r2SCAN predicts that ScGa6Al in P4/mmm, No. 123 has a reflectance at 450 nm of 80 %, a reflectance at 550 nm of 81 %, a reflectance at 633 nm of 81 % and a reflectance at 650 nm of 81 %.
r2SCAN predicts that Ti4CuZnC2 in P-6m2 has a reflectance at 450 nm of 44 %, a reflectance at 550 nm of 40 %, a reflectance at 633 nm of 39 % and a reflectance at 650 nm of 41 %.
r2SCAN predicts that Y4ZrN5 in I4/m, No. 87 has a reflectance at 450 nm of 25 %, a reflectance at 550 nm of 16 %, a reflectance at 633 nm of 7 % and a reflectance at 650 nm of 6 %.
r2SCAN predicts that ZrTa2Tc3 in P4/mmm, No. 123 has a reflectance at 450 nm of 58 %, a reflectance at 550 nm of 59 %, a reflectance at 633 nm of 54 % and a reflectance at 650 nm of 53 %.
r2SCAN predicts that CaZrIr4 in F-43m, No. 216 has a reflectance at 450 nm of 72 %, a reflectance at 550 nm of 69 %, a reflectance at 633 nm of 68 % and a reflectance at 650 nm of 67 %.
r2SCAN predicts that Nb6GaGe in Pm-3, No. 200 has a reflectance at 450 nm of 53 %, a reflectance at 550 nm of 57 %, a reflectance at 633 nm of 57 % and a reflectance at 650 nm of 56 %.
r2SCAN gives Mg5Ga4Al in P4/mmm, No. 123 a reflectance at 450 nm of 82 %, a reflectance at 550 nm of 73 %, a reflectance at 633 nm of 76 % and a reflectance at 650 nm of 77 %.
r2SCAN gives Zn5Ga3 in I-4m2, No. 119 a reflectance at 450 nm of 88 %, a reflectance at 550 nm of 82 %, a reflectance at 633 nm of 84 % and a reflectance at 650 nm of 85 %.